Simulation summary

* the gas-phase addition RuO4 + NH3 → RuO3(NH2)(OH): ωB97X-D3(BJ) (remark: a species has a lower, rearranged form) distance in the product between the formerly bonded H and N atoms 3.15 angstrom, residual H···N Mayer bond order in the product after cleavage of that bond 0.00, d(Ru–N) of the new bond in the product 1.91 angstrom, Mayer bond order of the product's new ruthenium–nitrogen bond 1.10, d(H–O) of the new bond in the product 0.97 angstrom, Mayer bond order of the product's new hydrogen–oxygen bond 0.95
* the gas-phase reaction C6H5NH2 + cyclo[NHSiH2NHSiH2] → C6H5NHSiH2NHSiH2NH2, second reactant: a molecular model of a silazane ring of two Si; surface modeled: silicon nitride: ωB97X-D3(BJ) length of the reacting H–N bond in the first reactant 1.01 angstrom, H–N Mayer bond order in the first reactant (reacting bond) 0.98
* the transition state of the gas-phase reaction C6H5NH2 + Si(OH)(OSiH3)3 → H2O + Si(OSiH3)3(NHC6H5), singlet path; second reactant: a molecular model of a lone silanol; surface modeled: silica: ωB97X-D3(BJ) distance between the H and N atoms of the bond being broken 1.27 angstrom, Mayer bond order (MBO) of the H–N bond being broken 0.43, distance between the Si and O atoms of the bond being broken 2.00 angstrom, Mayer bond order (MBO) of the Si–O bond being broken 0.69, incipient H–O bond distance 1.23 angstrom, BO_Mayer(H–O) of the forming bond 0.48
* product complex of the gas-phase reaction Si(CH3)2(N(CH3)2)2 + Si(NH2)(OSiH3)3 → Si(CH3)2(N(CH3)2)(NHSi(OSiH3)3) + HN(CH3)2, singlet; second reactant: a molecular model of an amino group on oxide; surface modeled: silicon oxynitride: ωB97X-D3(BJ) d(H–N) for the bond formed by the reaction 1.01 angstrom, MBO of the H–N bond that forms in the reaction 0.97
* the gas-phase reaction C6H5NH2 + cyclo[OSiH2OSiH2] → C6H5NHSiH2OSiH2OH, second reactant: a molecular model of a siloxane ring of two Si; surface modeled: silica: ωB97X-D3(BJ) distance in the product between the formerly bonded H and N atoms 3.16 angstrom, residual H···N Mayer bond order in the product after cleavage of that bond 0.00, d(H–O) of the new bond in the product 0.96 angstrom, Mayer bond order of the product's new hydrogen–oxygen bond 0.92, d(Si–N) of the new bond in the product 1.73 angstrom, Mayer bond order of the product's new silicon–nitrogen bond 1.10
* reactant complex of the gas-phase reaction Si(CH3)2(N(CH3)2)2 + Si(OH)(CH3)(OSiH3)2 → Si(CH3)(OSiH3)2(OSi(CH3)2(N(CH3)2)) + HN(CH3)2, singlet; second reactant: a molecular model of a silanol beside a methyl; surface modeled: a low-k organosilicate: ωB97X-D3(BJ) d(H–N) for the bond formed by the reaction 1.72 angstrom, MBO of the H–N bond that forms in the reaction 0.10
* gas-phase transition state en route from WO2Cl2 and NH3 to the addition product WO(NH2)(OH)Cl2, reaction path with 2S+1 = 1: ωB97X-D3(BJ) distance between the H and N atoms of the bond being broken 1.41 angstrom, Mayer bond order (MBO) of the H–N bond being broken 0.33, incipient W–N bond distance 2.16 angstrom, BO_Mayer(W–N) of the forming bond 0.76, incipient H–O bond distance 1.14 angstrom, BO_Mayer(H–O) of the forming bond 0.56
* the product complex of the gas-phase protolysis Cu(Me-amd) + HI → CuI + HMe-amd, singlet; HMe-amd: N,N'-dimethylacetamidine, Me-amd: N,N'-dimethylacetamidinate: ωB97X-D3(BJ) d(H–N) for the bond formed by the reaction 1.00 angstrom, MBO of the H–N bond that forms in the reaction 0.98
* gas-phase Mo(CO)5···Si(NH2)4 prereaction complex leading to MoH(NHSi(NH2)3)(CO)5, singlet; second reactant: a molecular model of an amino group; surface modeled: silicon nitride: ωB97X-D3(BJ) scissile H–N bond distance 1.01 angstrom, H-N Mayer bond order (bond broken by the reaction) 0.92, d(Mo–H) for the bond formed by the reaction 2.81 angstrom, MBO of the Mo–H bond that forms in the reaction 0.03, d(Mo–N) for the bond formed by the reaction 2.35 angstrom, MBO of the Mo–N bond that forms in the reaction 0.36
* the gas-phase reaction C6H5NH2 + cyclo[CH2SiH2CH2SiH2] → C6H5NHSiH2CH2SiH2CH3, second reactant: a molecular model of a carbosilane ring of two Si; surface modeled: a low-k organosilicate: ωB97X-D3(BJ) length of the reacting H–N bond in the first reactant 1.01 angstrom, H–N Mayer bond order in the first reactant (reacting bond) 0.98, R_Si–C (reacting bond in reactant 2) 1.89 angstrom, MBO(Si–C) for the reacting bond in the second reactant 1.03, Si Hirshfeld charge (reaction site, second reactant) 0.34 e
* the reactant complex of the gas-phase reaction CoCp(CO) + Si(NH2)4 → CoH(NHSi(NH2)3)Cp(CO), triplet; second reactant: a molecular model of an amino group; surface modeled: silicon nitride: ωB97X-D3(BJ) scissile H–N bond distance 1.01 angstrom, H-N Mayer bond order (bond broken by the reaction) 0.92, d(Co–H) for the bond formed by the reaction 2.60 angstrom, MBO of the Co–H bond that forms in the reaction 0.03, d(Co–N) for the bond formed by the reaction 2.18 angstrom, MBO of the Co–N bond that forms in the reaction 0.34
* the gas-phase addition MoOCl3 + NH3 → Mo(NH2)(OH)Cl3: ωB97X-D3(BJ) distance in the product between the formerly bonded H and N atoms 3.38 angstrom, residual H···N Mayer bond order in the product after cleavage of that bond 0.00, d(Mo–N) of the new bond in the product 1.88 angstrom, Mayer bond order of the product's new molybdenum–nitrogen bond 1.35, d(H–O) of the new bond in the product 0.97 angstrom, Mayer bond order of the product's new hydrogen–oxygen bond 0.92
* transition state of the gas-phase reaction HN(CH3)2 + Si(NH2)(OSiH3)3 → NH3 + Si(OSiH3)3(N(CH3)2), singlet path; second reactant: a molecular model of an amino group on oxide; surface modeled: silicon oxynitride: ωB97X-D3(BJ) distance between the H and N atoms of the bond being broken 1.27 angstrom, Mayer bond order (MBO) of the H–N bond being broken 0.45, distance between the Si and N atoms of the bond being broken 1.93 angstrom, Mayer bond order (MBO) of the Si–N bond being broken 0.94, incipient H–N bond distance 1.32 angstrom, BO_Mayer(H–N) of the forming bond 0.45
* product complex of the gas-phase protolysis Cu(Me-amd) + HCOOH → Cu(HCOO) + HMe-amd, singlet; HMe-amd: N,N'-dimethylacetamidine, Me-amd: N,N'-dimethylacetamidinate: ωB97X-D3(BJ) d(H–N) for the bond formed by the reaction 1.03 angstrom, MBO of the H–N bond that forms in the reaction 0.93
* reactant complex of the gas-phase reaction Si(CH3)3(N(CH3)2) + C6H5OH → Si(CH3)3(OC6H5) + HN(CH3)2, singlet; second reactant: a molecular model of a phenolic hydroxyl; surface modeled: an oxidised carbon mask, or a resist: ωB97X-D3(BJ) d(H–N) for the bond formed by the reaction 1.83 angstrom, MBO of the H–N bond that forms in the reaction 0.07
* the product complex of the gas-phase reaction Hf(N(CH3)2)3Cp + SiH3OH → Hf(N(CH3)2)2(OSiH3)Cp + HN(CH3)2, singlet; second reactant: a molecular model of a lone silanol, in its smallest model; surface modeled: silica: ωB97X-D3(BJ) d(H–N) for the bond formed by the reaction 1.02 angstrom, MBO of the H–N bond that forms in the reaction 0.94
* gas-phase reaction HN(CH3)2 + Si(CH3)(OSiH3)3 → CH4 + Si(OSiH3)3(N(CH3)2), second reactant: a molecular model of a methyl; surface modeled: a low-k organosilicate: ωB97X-D3(BJ) length of the reacting H–N bond in the first reactant 1.01 angstrom, H–N Mayer bond order in the first reactant (reacting bond) 0.98, R_Si–C (reacting bond in reactant 2) 1.84 angstrom, MBO(Si–C) for the reacting bond in the second reactant 1.22, Si Hirshfeld charge (reaction site, second reactant) 0.57 e
* gas-phase protolysis Ni(acac)2 + N2H4 → Ni(NH2NH)(acac) + Hacac, Hacac: acetylacetone (enol), acac: acetylacetonate: ωB97X-D3(BJ) R_H–N (reacting bond in reactant 2) 1.02 angstrom, MBO(H–N) for the reacting bond in the second reactant 0.99
* the product complex of the gas-phase reaction Hf(N(CH3)2)4 + cyclo[NHSiH2NHSiH2] → Hf(cyclo[NSiH2NHSiH2])(N(CH3)2)3 + HN(CH3)2, singlet; second reactant: a molecular model of a silazane ring of two Si; surface modeled: silicon nitride: ωB97X-D3(BJ) d(H–N) for the bond formed by the reaction 1.02 angstrom, MBO of the H–N bond that forms in the reaction 0.93
* gas-phase reaction Hf(MeCp)2(CH3)2 + Si(NH2)4 → Hf(NHSi(NH2)3)(MeCp)2(CH3) + CH4, second reactant: a molecular model of an amino group; surface modeled: silicon nitride: ωB97X-D3(BJ) R_H–N (reacting bond in reactant 2) 1.01 angstrom, MBO(H–N) for the reacting bond in the second reactant 0.95
* transition state of the gas-phase reaction NH3 + Si(OH)3(Si(OH)3) → SiH(OH)3 + Si(OH)3(NH2), singlet path, step 1 of 2; second reactant: a molecular model of an oxygen vacancy, which is an Si-Si bond; surface modeled: silica: ωB97X-D3(BJ) (remark: another of the model's groups binds in the highest saddle, which may lie too low) scissile H–N bond distance 1.05 angstrom, H-N Mayer bond order (bond broken by the reaction) 0.89, bond length d_Si–Si of the cleaving bond 3.03 angstrom, MBO(Si–Si), bond broken by the reaction 0.43, d(H–Si) for the bond formed by the reaction 2.57 angstrom, MBO of the H–Si bond that forms in the reaction 0.00
* the product complex of the gas-phase protolysis Ti(N(CH3)2)4 + NH3 → Ti(N(CH3)2)3(NH2) + HN(CH3)2, singlet: ωB97X-D3(BJ) d(H–N) for the bond formed by the reaction 1.01 angstrom, MBO of the H–N bond that forms in the reaction 0.95
* the reactant complex of the gas-phase addition WO2Cl2 + NH3 → WO(NH2)(OH)Cl2, singlet: ωB97X-D3(BJ) scissile H–N bond distance 1.02 angstrom, H-N Mayer bond order (bond broken by the reaction) 0.96, d(W–N) for the bond formed by the reaction 2.27 angstrom, MBO of the W–N bond that forms in the reaction 0.45, d(H–O) for the bond formed by the reaction 2.80 angstrom, MBO of the H–O bond that forms in the reaction 0.00
* gas-phase reaction HN(CH3)2 + Si(OH)(OSiH3)3 → H2O + Si(OSiH3)3(N(CH3)2), second reactant: a molecular model of a lone silanol; surface modeled: silica: ωB97X-D3(BJ) length of the reacting H–N bond in the first reactant 1.01 angstrom, H–N Mayer bond order in the first reactant (reacting bond) 0.98, R_Si–O (reacting bond in reactant 2) 1.63 angstrom, MBO(Si–O) for the reacting bond in the second reactant 1.34, Si Hirshfeld charge (reaction site, second reactant) 0.61 e